First-principles data

At the LAK on r2SCAN geometries level, an In atom (bonded to 6 O; 2.79 Å from the defect) at interstitial H (charge +1; as a hydroxyl; nearest metals Zn at 2.5 Å, Ga at 2.7 Å, In at 2.8 Å, Zn at 2.9 Å and Zn at 3.0 Å) in amorphous InGaZnO4 of low density (5.53 g/cm³) (remark: such values missed their lab check, which had only other elements; a learned potential made the glass) shows a ¹¹⁵In quadrupolar coupling constant C_Q of -236 MHz.
At the LAK on r2SCAN geometries level, an In atom (bonded to 5 O at 2.07 to 2.37 Å) in amorphous oxide of In and Ga in the atomic ratio 1:5 (pristine structure from quench run 1) (remark: such values missed their lab check, which had only other elements; a learned potential made the glass) shows a ¹¹⁵In quadrupolar coupling constant C_Q of 389 MHz.
At the r²SCAN level, an In atom (bonded to 6 O; 3.51 Å from the defect) at an O vacancy holding one H (charge +1; as H on metal; the missing O was bonded to 3 In and 1 Zn; nearest metals Zn at 1.8 Å, In at 2.1 Å, In at 2.5 Å, In at 2.6 Å and Zn at 3.6 Å) in amorphous mixed oxide of indium, gallium and zinc in the atomic proportions 3:1:2 (remark: such values missed their lab check, which had only other elements; a learned potential made the glass) shows a ¹¹⁵In quadrupolar coupling constant C_Q of -81 MHz and a quadrupolar asymmetry parameter ηQ of 0.79.
At the HSE06 on r2SCAN geometries level, an In atom (bonded to 5 O; 2.84 Å from the defect) at interstitial H (charge -1; as a hydroxyl; nearest metals Zn at 2.5 Å, Zn at 2.6 Å, Ga at 2.7 Å, In at 2.8 Å and Ga at 3.0 Å) in amorphous mixed oxide of indium, gallium and zinc in the atomic proportions 2:1:1 (remark: such values missed their lab check, which had only other elements; a learned potential made the glass; the structure isn't a minimum in HSE06; metals trap two of the electrons, and in HSE06 such forms are almost never as stable as charge +1; includes a lasting rearrangement of the glass; the sign means little, as η is near 1) shows a ¹¹⁵In quadrupolar coupling constant C_Q of -265 MHz.
At the LAK on r2SCAN geometries level, an In atom (bonded to 5 O; 3.67 Å from the defect) at an O vacancy holding two H (charge +2; as one H on metal and a hydroxyl; the missing O was bonded to 4 In; nearest metals In at 2.1 Å, In at 2.2 Å, In at 2.3 Å, In at 2.7 Å and In at 3.6 Å) in amorphous mixed oxide of indium, gallium and zinc in the atomic proportions 4:1:1 (remark: such values missed their lab check, which had only other elements; a learned potential made the glass; includes a lasting rearrangement of the glass) shows a ¹¹⁵In quadrupolar coupling constant C_Q of -185 MHz.
According to r²SCAN, an In atom (bonded to 6 O; 2.63 Å from the defect) at interstitial H (charge +1; as a hydroxyl; nearest metals Ga at 2.4 Å, Ga at 2.5 Å, In at 2.6 Å, In at 2.9 Å and In at 3.1 Å) in amorphous In-Ga oxide (In:Ga = 1:2) (remark: such values missed their lab check, which had only other elements; a learned potential made the glass) has a ¹¹⁵In quadrupolar coupling constant C_Q of 209 MHz and a quadrupolar asymmetry parameter ηQ of 0.41.
According to r2SCAN with semicore states, an In atom (bonded to 5 O at 2.07 to 2.32 Å) in amorphous oxide of In and Ga in the atomic ratio 1:1 (pristine structure from quench run 1) (remark: such values missed their lab check, which had only other elements; a learned potential made the glass) has a ¹¹⁵In quadrupolar coupling constant C_Q of 400 MHz.
According to LAK on r2SCAN geometries, an In atom (with a share of the trapped electrons; neighbours O at 2.09, 2.14, 2.14 and 2.28 Å; nearest metal In at 3.08 Å; 1.81 Å from the defect) at an O vacancy holding one H (charge -1; as H on metal; the missing O was bonded to 3 In; nearest metals In at 1.8 Å, In at 1.9 Å, In at 2.2 Å, In at 3.5 Å and In at 3.5 Å) in non-crystalline In2O3 (remark: such values missed their lab check, which had only other elements; a learned potential made the glass; it may ionize in a larger cell; metals trap two of the electrons, and in HSE06 such forms are almost never as stable as charge +1) has a ¹¹⁵In quadrupolar coupling constant C_Q of -212 MHz and a quadrupolar asymmetry parameter ηQ of 0.81.